{"compound": "S4SnTa", "space_group": "#187", "method": "rev-vdW-DF2", "formation energy [eV/atom]": -0.66}
{"compound": "CdS2Sn", "space_group": "#123", "method": "PBEsol", "formation energy [eV/atom]": -0.49}
{"compound": "BiCuF4", "space_group": "#166", "method": "PBE", "formation energy [eV/atom]": -1.79}
{"compound": "N2TiW", "space_group": "#123", "method": "PBE", "remark": "doubtful: it includes the strain energy of another functional's geometry", "formation energy [eV/atom]": -0.75}
{"compound": "Au4PbSiSb4", "space_group": "Amm2", "method": "MACE-MPA-0 (machine-learned potential)", "formation energy [eV/atom]": 0.10}
{"compound": "AlB7P8", "space_group": "#25", "method": "r2SCAN+D3(BJ)", "formation energy [eV/atom]": 0.01}
{"compound": "B4C3", "space_group": "#166", "method": "PBE", "formation energy [eV/atom]": 0.23}
{"compound": "CsSeTeTi", "space_group": "#25", "method": "LDA", "formation energy [eV/atom]": -0.75}
{"compound": "CsCdIBr2", "space_group": "P4/mmm", "method": "PET-OMAD-S (machine-learned potential)", "formation energy [eV/atom]": -1.25}
{"compound": "N5Nb4Zr", "space_group": "#71", "method": "revPBE", "remark": "doubtful: it includes the strain energy of another functional's geometry", "formation energy [eV/atom]": -1.00}
{"compound": "ordered Cd0.5Hg0.5Se", "space_group": "#160", "method": "r²SCAN", "formation energy [eV/atom]": -0.49}
{"compound": "Rb4CuSbBr3", "space_group": "P-6m2", "method": "PBEsol", "remark": "doubtful: it includes the strain energy of another functional's geometry", "formation energy [eV/atom]": -1.06}
{"compound": "MoTaTe4", "space_group": "#187", "method": "rev-vdW-DF2", "formation energy [eV/atom]": -0.27}
{"compound": "Sn3CuO4", "space_group": "P4mm", "method": "PBE+D3(BJ)", "formation energy [eV/atom]": -1.10}
{"compound": "Rb2Cu2SeTe", "space_group": "P4mm", "method": "PBEsol", "formation energy [eV/atom]": -0.51}
{"compound": "MoN4Zn3", "space_group": "#4", "method": "PET-OMAD-S (machine-learned potential)", "formation energy [eV/atom]": -0.16}
{"compound": "Al5CoNi", "space_group": "#8", "method": "r²SCAN", "remark": "doubtful: it includes the strain energy of another functional's geometry", "formation energy [eV/atom]": -0.19}
{"compound": "ordered Hf0.5Zr0.5C", "space_group": "#123", "method": "PBE", "formation energy [eV/atom]": -0.96}
{"compound": "CrMn2Ni3P3", "space_group": "Amm2", "method": "PET-OMat-S (machine-learned potential)", "formation energy [eV/atom]": -0.56}
{"compound": "Ni2O9Sr3W", "space_group": "#164", "method": "PBE+U", "formation energy [eV/atom]": -2.32}
{"compound": "CrVO3", "space_group": "R32", "method": "PBE", "formation energy [eV/atom]": -2.12}
{"compound": "CoCu", "space_group": "#10", "method": "SevenNet-l3i5 (machine-learned potential)", "formation energy [eV/atom]": 0.10}
{"compound": "BaH6LiTi", "space_group": "#216", "method": "LDA", "remark": "doubtful: it includes the strain energy of another functional's geometry", "formation energy [eV/atom]": -0.35}
{"compound": "C15 V2Zr", "space_group": "#227", "method": "r²SCAN", "formation energy [eV/atom]": 0.08}
{"compound": "BCoPd", "space_group": "#69", "method": "PET-OMat-S (machine-learned potential)", "formation energy [eV/atom]": -0.01}
{"compound": "C2CaCdO6", "space_group": "#148", "method": "PBEsol", "formation energy [eV/atom]": -1.89}
{"compound": "Fe4Ni", "space_group": "#12", "method": "r²SCAN", "remark": "doubtful: it includes the strain energy of another functional's geometry", "formation energy [eV/atom]": 0.04}
{"compound": "CaO6Ru2Sr", "space_group": "#121", "method": "RPBE", "remark": "doubtful: it includes the strain energy of another functional's geometry", "formation energy [eV/atom]": -1.61}
{"compound": "Ag2In", "space_group": "#194", "method": "SevenNet-0 (machine-learned potential)", "formation energy [eV/atom]": -0.01}
{"compound": "ordered In1.5Ga0.5S3", "space_group": "#146", "method": "vdW-DF-cx", "formation energy [eV/atom]": -0.68}
{"compound": "GePbSe2Te", "system": "2D sheet", "method": "MACE-MPA-0 (machine-learned potential)", "remark": "doubtful: it includes the strain energy of another functional's geometry", "formation energy [eV/atom]": -0.17}
{"compound": "Fe2Co2PdNi3", "space_group": "Pmm2", "method": "r2SCAN+rVV10", "remark": "doubtful: it includes the strain energy of another functional's geometry", "formation energy [eV/atom]": -0.07}